Simulation summary

triclinic ZnCd4S4Se in P1, no. 1, -1% [010] uniaxial strain by sX-LDA → theoretical energy gap 1.73 eV
monoclinic Ga4TeS3 in Pm, no. 6, sheared by +3.38% between the [100] and [010] axes by HSE06+D3 → theoretical energy gap 2.00 eV
monoclinic NiAlCl6 in C2/m, no. 12, (100) biaxial strain, ε = +3% by HSE06 → theoretical energy gap 0.89 eV
monoclinic MgGaSiN3 in Cc, no. 9 by DD-r²SCANH → theoretical energy gap 5.68 eV